DFT results

Sr2ZrTiO6 [P4mm] was studied in PET-MAD-S 1.6 (machine-learned potential), where its mean atomic volume equals 13.2 Å^3/atom.
Within SevenNet-0+D3(BJ) (machine-learned potential), zinc-blende CdO is found to have an enthalpy of formation of -1.04 eV/atom. In the lab, CdO (monteponite, Fm-3m) shows a formation enthalpy of -61.7 kcal/mol (298 K).
Within PET-OMAD-S+D3(BJ) (machine-learned potential), YGaAl2N4 [P-42m] is found to have a lowest zone-center optical phonon frequency (negative if imaginary) of 143.5 cm-1.
RuNi$_2$Cd [Fm$\bar{3}$m] was studied in PBEsol, where its crystal density equals 10.34 g/cc, its mean nearest-neighbour distance equals 2.584 Å, its lattice parameter a equals 5.967 Å and its mean Cd-site bond distance (CN = 8) equals 2.584 Å.
SnMoS$_3$Se [P3m1] was studied in vdW-DF (remark: doubtful), where its near-Fermi-level density of states (DOS, window half-width ≈ 0.2 eV) equals 0.290 states/eV per atom.
ordered Ga$_{0.2}$Al$_{0.8}$Sb [Cm] (biaxially strained by -2.4% in the (100) plane) was studied in PBE, where its lattice parameter a equals 14.63 Å, its length of lattice vector b equals 4.305 Å, its unit-cell edge length c equals 10.53 Å, its crystal density equals 4.466 g/cc, its mean nearest-neighbour distance equals 2.655 Å and its d$_{min}$(Sb–first shell) equals 2.650 Å.
CuAu-ordered In$_{0.5}$Ga$_{0.5}$Sb [P$\bar{4}$m2] (biaxially strained by -4.5% in the (110) plane) was studied in PBE+D3, where its mean atomic volume equals 31.1 Å^3/atom.
Within PET-MAD-S 1.6 (machine-learned potential), wurtzite BeTe (biaxially strained by -0.75% in the (0001) plane) is found to have a mean atomic volume of 22.5 Å^3/atom.
ScGaAl4N6 [P3m1] was studied in SevenNet-0 (machine-learned potential), where its single-crystal elastic constant C44 equals 70.14 GPa.
Within r²SCAN, EuSrAsI [R3m] (+2.25% shear strain between [1-100] and [0001]) is found to have a magnetic moment per atom of 1.75 Bohr magnetons per atom.
Within PET-OMat-S (machine-learned potential), Pd$_3$Ni$_3$GeSi$_2$ [P$\bar{6}$] is found to have a lowest zone-center optical phonon frequency (negative if imaginary) of 104.6 cm-1.
ordered AlP$_{0.75}$As$_{0.25}$ [Amm2] was studied in LDA, where its crystal density equals 2.779 g/cc, its mean nearest-neighbour distance equals 2.362 Å, its lattice parameter a equals 3.876 Å, its length of lattice vector b equals 7.754 Å, its unit-cell edge length c equals 10.96 Å and its mean Al-site bond distance (CN = 4) equals 2.374 Å.